Compound; Symmetry; System; Theory; Result
L21 Pd2ZrAl; -; (111) face, top layer a half-occupied layer of Al, then Pd; r2SCAN meta-GGA; outward displacement of the outermost Al atoms relative to the slab centre -0.34 Å
ordered Hf0.25Ti0.75O2; P-1, no. 2; (10-2) face, top layer HfTiO6, then 2 Ti; r2SCAN meta-GGA; "outward displacement of the outermost Ti atoms relative to the slab centre -0.20 Å; outward displacement of the outermost Hf atoms relative to the slab centre -0.11 Å"
YbPdAl; Pnma, no. 62; (100) face, top layer Yb, then Al; r2SCAN meta-GGA; outward displacement of the outermost Yb atoms relative to the slab centre -0.08 Å
KBiSe2; R-3m; (10-14) surface, ending in Se over KBi; r2SCAN+rVV10; outward displacement of the outermost Se atoms relative to the slab centre -0.05 Å
Ba2Cu3O4Cl2; I4/mmm, no. 139; (101) face, top layer a half-occupied layer of Cu, then Ba; r2SCAN meta-GGA; outward displacement of the outermost Cu atoms relative to the slab centre -0.30 Å
Ag3MgF6; P21/c; (001) surface, ending in Ag over F; r2SCAN meta-GGA; outward displacement of the outermost Ag atoms relative to the slab centre -0.38 Å
Y3Pt2Ga9; Immm, no. 71; (123) face, top layer 2 Ga, then Ga; r2SCAN meta-GGA; outward displacement of the outermost Ga atoms relative to the slab centre 0.01 Å
half-Heusler MgNiSb; -; (100) face, top layer a half-occupied layer of Ni, then MgSb; r2SCAN meta-GGA; outward displacement of the outermost Ni atoms relative to the slab centre -0.31 Å
RbHg2; Imma, no. 74; (001) face, top layer Rb, then 2 Hg; r2SCAN meta-GGA; outward displacement of the outermost Rb atoms relative to the slab centre 0.01 Å
Cu2Fe2Ge4O13; P21/m; (100) surface, ending in O over half a plane of Ge, 2 O, half a plane of Ge, half a plane of Ge and Ge; r2SCAN+U; outward displacement of the outermost O atoms relative to the slab centre 0.05 Å
Bi2Ge2O7; C2/m, no. 12; (010) face, top layer Bi, then 2 O; r2SCAN meta-GGA; outward displacement of the outermost Bi atoms relative to the slab centre -0.23 Å
L21 Ru2MnSn; -; (100) face, top layer a half-occupied layer of Ru, then MnSn; r2SCAN meta-GGA; outward displacement of the outermost Ru atoms relative to the slab centre -0.19 Å
CuGeF6; P-1; (10-1) surface, ending in F over 2 F; r2SCAN meta-GGA; outward displacement of the outermost F atoms relative to the slab centre 0.08 Å
ScAl2F9; P-3m1, no. 164; (10-10) face, top layer a half-occupied layer of F, then AlF, 2 F and ScF; r2SCAN meta-GGA; outward displacement of the outermost F atoms relative to the slab centre 0.39 Å
LuNi4Cd; F-43m, no. 216; (110) face, top layer a half-occupied layer of Ni, then LuNi2Cd; r2SCAN meta-GGA; outward displacement of the outermost Ni atoms relative to the slab centre -0.22 Å
Ba3Y2Cu2PtO10; C2/m, no. 12; (100) face, top layer YO2, then O; r2SCAN meta-GGA; "outward displacement of the outermost O atoms relative to the slab centre -0.13 Å; outward displacement of the outermost Y atoms relative to the slab centre -0.30 Å"